Simulation summary

We ran r²SCAN on Al3O3N [R-3m] and found that its density is 3.74 g/cm³, its energy above competing phases is 57 meV/atom and its cohesive energy is 6.21 eV/atom. When Al3O3N (cubic, Fd-3m) is measured, the density is 3.78 g/cm³ (calculated from lattice parameter).

We ran r²SCAN on Cu3Cd4ThO12 [Im-3] and found that its density is 7.41 g/cm³, its energy above competing phases is 307 meV/atom, its cohesive energy is 3.90 eV/atom and its states at Fermi level is 0.39 per eV per atom.

We ran r2SCAN+rVV10 on ZrIrSb [Pnma] and found that its density is 11.79 g/cm³, its energy above competing phases is 350 meV/atom, its cohesive energy is 6.20 eV/atom and its states at Fermi level is 0.12 per eV per atom.

We ran r2SCAN+rVV10 on La2Mg3Sb4 [P-3m1] and found that its density is 4.90 g/cm³, its energy above competing phases is 27 meV/atom and its cohesive energy is 3.71 eV/atom.

We ran r2SCAN+U+rVV10 on fairfieldite (Ca2Mn(PO4)2·2H2O) and found that its density is 3.16 g/cm³ and its energy above competing phases is -7 meV/atom. Experimentally, it has a density of 3.08 g/cm³ (fairfieldite, single crystal, measured specific gravity).

We ran r²SCAN on GdYb4O5 [I4/m] and found that its density is 11.26 g/cm³, its cohesive energy is 5.77 eV/atom and its states at Fermi level is 0.244 per eV per atom.

When RbCaH3 [Pm-3m] is calculated with GGA-PBE, the density is 2.28 g/cm³, the energy above competing phases is 18 meV/atom and the cohesive energy is 2.28 eV/atom.

We ran r²SCAN on Li5(CN2)N [P3m1] (without spin polarization) and found that its density is 1.70 g/cm³ and its cohesive energy is 3.90 eV/atom.

We ran r2SCAN+U on Fe2V4O13 [P-4] and found that its density is 2.13 g/cm³. When Fe2V4O13 (phase not stated) is measured, the density is 3.12 g/cm³ (crystalline phase).

When BaCaSb [Pnma] is calculated with r2SCAN+rVV10, the density is 4.53 g/cm³, the energy above competing phases is 77 meV/atom, the cohesive energy is 3.49 eV/atom and the states at Fermi level is 0.50 per eV per atom.

We ran r2SCAN+U on Ba2PbCoO6 [Fm-3m] and found that its density is 7.70 g/cm³ and its energy above competing phases is 127 meV/atom.

When Sr2CuO2Cl2 [I4/mmm] is calculated with r²SCAN, the density is 4.58 g/cm³ and the cohesive energy is 4.63 eV/atom.

We ran r2SCAN+U+rVV10 on CuFeBr4 [P-42c] and found that its density is 4.38 g/cm³ and its energy above competing phases is 69 meV/atom.

We ran r2SCAN+rVV10 on NiRuF6 [R-3] and found that its density is 4.91 g/cm³, its energy above competing phases is -40 meV/atom and its cohesive energy is 4.23 eV/atom.

When Li2NpO3 [Cmmm] is calculated with r²SCAN, the density is 6.61 g/cm³, the energy above competing phases is 47 meV/atom and the cohesive energy is 5.46 eV/atom.

When Cs2AuBrF8 [Immm] is calculated with r2SCAN+rVV10, the density is 5.29 g/cm³, the energy above competing phases is -3 meV/atom and the cohesive energy is 3.06 eV/atom.